When Cl(P) in Cu2CaP2 (space group I4/mmm) (substitution level 1/18) is calculated with GGA-PBEsol, the density of states within about 0.4 eV of the Fermi energy is 0.287 states/eV per atom.
We ran HSE06+D3 on ordered MoS0.5Se0.5Te (space group C2/m) and found that its lattice constant a is 27.55 Å, its unit-cell parameter b is 3.340 Å, its cell parameter along the c axis is 5.784 Å, its calculated density is 7.111 g/cm³, its mean nearest-neighbour distance is 2.514 Å and its conventional-cell β is 101.6 deg.
When Ga6Pd4Ca (space group P-6m2) is calculated with GGA-PBEsol, the B0 is 112 GPa.
We ran r2SCAN+SOC on a (0001)-oriented AgPt8 surface (space group P-31m) (film 13.6 angstroms in thickness) and found that its γ_surf is 1.58 J/m².
We ran DFT-LDA on the (11-20) surface of Ti2GeN (space group R-3m) (9.0 Å film) and found that its work function is 3.41 eV.
When Bi(Ca) in PdCaF4 (space group I4/mcm) (substitution level 1/4) is calculated with r²SCAN (remark: doubtful), the total magnetic moment per cell is 0.316 μ_B and the maximum atom-resolved spin moment is 0.269 μ_B.
When a (110)-oriented CmO2 surface (space group Fm-3m) (film 9.5 angstroms in thickness) is calculated with HSE (remark: doubtful: it includes the strain energy of another functional's geometry), the γ_surf is 0.95 J/m².
We ran PBE0-1/3 on W(Cu) in chalcopyrite AlCuTe2 (substitution level 1/8) and found that its total magnetic moment per cell is 1 μ_B and its maximum atom-resolved spin moment is 0.481 μ_B.
When Ni4Co4Ti (space group I4/mmm) is calculated with GGA-PBEsol, the density of states within about 0.4 eV of the Fermi energy is 1.150 states/eV per atom, the spin polarisation in the vicinity of the Fermi level is -54.87 %, the maximum atom-resolved spin moment is 1.373 μ_B and the mixing enthalpy with respect to I4/mmm TiNi8 and I4/mmm TiCo8 is 18.72 meV/atom.
When V5S8 (space group C2/m) is calculated with GGA-PBEsol (remark: doubtful: the cells may be in different spin or electronic states, so their differences needn't come from the stated change), the density of states within about 0.4 eV of the Fermi energy is 0.662 states/eV per atom.
We ran r²SCAN on V(Rh)^{0} in PtRhFe4 (space group F-43m) (supercell of 24 atoms) and found that its density of states within about 0.4 eV of the Fermi energy is 0.573 states/eV per atom, its spin polarisation in the vicinity of the Fermi level is -50.84 %, its total magnetic moment per cell is 48.73 μ_B and its maximum atom-resolved spin moment is 2.927 μ_B.
When Ni7Pt3Fe4 (space group P4/mmm) is calculated with PBEsol+DMFT, the largest local d moment surviving at long times in the paramagnet is 2.413 μ_B and the largest instantaneous d-shell magnetic moment is 2.700 μ_B.
We ran TASK on a (10-11)-oriented PbLi2Na2Sb2 surface (space group R-3m) (film 8.4 angstroms in thickness) and found that its ionization potential (IP) is 3.59 eV.
We ran MS0 on a (110)-oriented ordered Ba0.5Sr0.5Te surface (space group P4/mmm) (film 13.6 angstroms in thickness) and found that its EA is 2.28 eV.
We ran HISS on the (010) surface of Ca2HfPbO6 (space group P21/c) (11.6 Å film) and found that its theoretical band gap is 4.08 eV.
When Ru(Ge) in Fe13Ge3 (space group Pm-3m) (substitution level 1/6) is calculated with r2SCAN+rVV10 (remark: doubtful: it includes the strain energy of another functional's geometry), the substitutional energy is 0.27 eV.
When Pt7CaSr2Si2 (space group C2/m) is calculated with r²SCAN, the lattice constant a is 9.709 Å, the unit-cell parameter b is 5.609 Å and the cell parameter along the c axis is 8.856 Å.
We ran DFT-LDA on Mo(W)^{0} (8-fold site) in Mo2W3Ta2 (space group C2/m) (supercell of 28 atoms) and found that its density of states within about 0.4 eV of the Fermi energy is 0.555 states/eV per atom.
When a (010)-oriented Rb2P2MnS6 surface (space group P21/c) (film 12.2 angstroms in thickness) is calculated with r²SCAN, the EA is 2.31 eV.
When HfNi3Ge2 (space group P63/mmc) is calculated with GGA-PBEsol, the volume per atom is 13.2 Å3/atom.
When H(i)^{0} in Al4Au3MgCa2 (space group P-4m2) (30-atom supercell, referenced to the pure elements) is calculated with GGA-PBEsol, the formation energy E_f is -0.30 eV.
When a (11-20)-oriented ordered Ba0.5Sr0.5ZnSi0.5Sn0.5 surface (space group P3m1) (film 8.9 angstroms in thickness) is calculated with optPBE-vdW, the EA is 3.22 eV.
We ran r2SCAN+rVV10+SOC on a neutral Ru-on-Al antisite in RuAl12 (space group Im-3) (26-atom cell) and found that its density of states within about 0.4 eV of the Fermi energy is 0.321 states/eV per atom.
When a neutral Cu vacancy (6-fold site) in Ag7Cu3 (space group R-3m) (40-atom cell) is calculated with SOGGA, the density of states within about 0.4 eV of the Fermi energy is 0.285 states/eV per atom.